Calculated properties

Calculations on As₃Ba₂Cu₃Sr (R32, no. 155) with PBEsol yield a density of states N(E) averaged over approximately E_F ± 0.4 eV of 0.303 states/eV per atom, a polycrystalline shear modulus in the Voigt-Reuss-Hill approximation of 37.91 GPa, a Young's modulus E in the Hill approximation of 94.25 GPa, a highest Γ-point phonon frequency of the simulation cell of 220.4 cm⁻¹, a mixing energy relative to SrCuAs and BaCuAs in the P-6m2 structure of 8.729 meV/atom and a Poisson's ratio (Hill) of 0.243.

With PBEsol, we obtain for RuGa2Al6 (P31m) a density of states N(E) averaged over approximately E_F ± 0.4 eV of 0.292 states/eV per atom.

With r2SCAN, we obtain for CuSb₃Ta₂ (P-4m2, no. 115) a density of states N(E) averaged over approximately E_F ± 0.4 eV of 0.497 states/eV per atom.

With r²SCAN+rVV10, we obtain for Pd6Ag5Bi (Cmmm) a density of states N(E) averaged over approximately E_F ± 0.4 eV of 0.305 states/eV per atom.

With HSE06, we obtain for neutral antisite Na on the K sublattice (Na_K) in C14 Laves phase KNa₂ (36 atoms/cell) a density of states N(E) averaged over approximately E_F ± 0.4 eV of 0.513 states/eV per atom.

With PBEsol, we obtain for Ag₂GaY₈ (C2/m, no. 12) a density of states N(E) averaged over approximately E_F ± 0.4 eV of 0.914 states/eV per atom.

Calculations on a neutral Cu vacancy (V_Cu) in Cu₂GaHf₂ (P4/mbm, no. 127) (30 atoms/cell) with vdW-DF-cx yield a density of states N(E) averaged over approximately E_F ± 0.4 eV of 0.668 states/eV per atom.

With PBEsol, we obtain for a neutral Al vacancy (V_Al) (10-fold site) in Ag₆Al₄Y (P-6m2, no. 187) (33 atoms/cell) a density of states N(E) averaged over approximately E_F ± 0.4 eV of 0.403 states/eV per atom.

With PBEsol, we obtain for MoPRh (Pnma, no. 62) a density of states N(E) averaged over approximately E_F ± 0.4 eV of 0.489 states/eV per atom.

With WC, we obtain for Co₅Fe₇Ni₂ (P4/mmm, no. 123) a density of states N(E) averaged over approximately E_F ± 0.4 eV of 1.014 states/eV per atom, a spin polarization near the Fermi level of -70.99 % and a highest spin moment of any atom of 2.739 μB.

With LDA, we obtain for a neutral S self-interstitial (Sᵢ) in Rh₃S₈ (R-3, no. 148) (33 atoms/cell) a density of states N(E) averaged over approximately E_F ± 0.4 eV of 0.380 states/eV per atom.

With r2SCAN, we obtain for a neutral Ag vacancy (site 3 of 3) in Sr2Ag4ZnSn3 (P-4m2) (30-atom cell) a density of states N(E) averaged over approximately E_F ± 0.4 eV of 0.436 states/eV per atom.

With LDA, we obtain for neutral antisite Zn on the Al sublattice (Zn_Al) in AlY₂Zn (Fm-3m, no. 225) (32 atoms/cell) a density of states N(E) averaged over approximately E_F ± 0.4 eV of 0.718 states/eV per atom.

Calculations on the (11-20) face of HfPo (P6₃/mmc, no. 194) (d_slab = 5.6 Å) with PBEsol yield a density of states N(E) averaged over approximately E_F ± 0.4 eV of 0.726 states/eV per atom.

Calculations on Cd substituting for Sb (Cd_Sb) in PSbTi₂ (P6₃/mmc, no. 194) (with 25% cadmium) with MS-B86bl yield a density of states N(E) averaged over approximately E_F ± 0.4 eV of 0.557 states/eV per atom.

With r2SCAN, we obtain for Ta substituting for vanadium (Ta_V) in B₂Mg₂Rh₅V (P4/mbm, no. 127) (site fraction 1/4) a density of states N(E) averaged over approximately E_F ± 0.4 eV of 0.330 states/eV per atom, a spin polarization near the Fermi level of 31.59 %, a net spin magnetic moment per cell of 2.423 μB and a highest spin moment of any atom of 1.099 μB.